* PtCoO$_{2}$(0001) contact on cubic ZnS(111)A: r²SCAN+rVV10 with HSE06 band edges (remark: this method failed a lab check: a barrier's change between two metals on one substrate) Schottky barrier Φ$_{n}$ 0.562 eV, Schottky barrier Φ$_{p}$ 2.84 eV